Computed values

crystal & space group & case & experiment & functional & formation energy [eV/atom] \\
\hline
Co$_{2}$NPt & P6$_{3}$/mmc & no spin & - & r2SCAN & 0.1 \\
Na4P2Se6 & C2/m & - & - & r²SCAN+rVV10 & -0.8 \\
NiO$_{6}$Si$_{2}$Sn & C2/c & - & - & r²SCAN+U & -2.3 \\
AgAsS$_{3}$Sr & Pmn2$_{1}$ & - & - & r2SCAN & -0.9 \\
BaPtSn$_{2}$ & Cmcm & - & - & r2SCAN & -0.8 \\
CuAu3Al2 & Pmn21 & - & - & r2SCAN & -0.3 \\
MgO$_{3}$Pb & R-3 & - & - & r2SCAN & -1.8 \\
AgCaFS & Pcca & - & - & r²SCAN+rVV10 & -2.3 \\
AgAl$_{3}$Sb$_{2}$Te$_{2}$ & P-4m2 & - & - & r²SCAN+rVV10 & -0.3 \\
Ca$_{2}$NbO$_{6}$Tl & P2$_{1}$/c & - & - & PBEsol & -2.4 \\
NbO$_{7}$Y$_{3}$ & P1 & - & - & r2SCAN & -3.6 \\
Na$_{2}$O$_{4}$SiZn & Pc & - & - & r²SCAN+rVV10 & -2.4 \\
Mg$_{31}$S$_{8}$SnTe$_{24}$ & Cm & - & - & HSEsol & -1.1 \\
Cs$_{5}$LiSe$_{12}$Y$_{6}$ & P321 & - & - & r²SCAN+rVV10 & -2.0 \\
Bi$_{2}$Mg$_{5}$Te$_{2}$ & P4$_{2}$/nmc & - & - & r²SCAN+rVV10 & -0.6 \\
Ca$_{5}$Ga$_{6}$O$_{14}$ & Cc & - & - & r2SCAN & -2.5 \\
CdSScTe & I4/mmm & - & - & r2SCAN & -1.1 \\
O$_{4}$SbV & C2/c & - & - & r2SCAN & -2.0 \\
Mg$_{4}$N$_{2}$O & R3m & - & - & r²SCAN+rVV10 & -1.5 \\
Nb5Bi4 & I4/m & - & - & r2SCAN & 0.0 \\
Ba$_{2}$CaH$_{6}$ & Fm-3m & - & - & r2SCAN & -0.5 \\
NiSc$_{2}$Si & Fm-3m & - & - & r²SCAN+rVV10 & -0.6 \\
Co$_{4}$FeSi$_{2}$Zn & P4/mmm & - & - & r2SCAN & -0.3 \\
Ca$_{2}$MoO$_{4}$ & Pbam & - & - & HSE06 & -2.6 \\
N$_{8}$WZr$_{7}$ & Fm-3m & - & - & r2SCAN & -1.7 \\
CsO$_{6}$Ru$_{3}$ & P2$_{1}$/m & - & - & r2SCAN & -1.2 \\
CoO$_{3}$Zn & C2/c & - & - & HSE06 & -1.1 \\
Bi$_{2}$MgO$_{6}$ & P-31m & - & - & r2SCAN & -1.3 \\
CrB-type SiY & Cmcm & - & formation enthalpy -135 kJ/mol, or -0.698 eV/atom (298 K) & PBEsol & -0.9 \\
BaO2 & P42/mnm & - & BaO2 (I4/mmm): formation enthalpy -629.7 kJ/mol (298 K) & r2SCAN & -2.0 \\
RhPt5Si2 & P21/m & no spin & - & r2SCAN & -0.5 \\
Li$_{3}$O$_{4}$Ta & P2/c & - & - & r2SCAN & -2.7 \\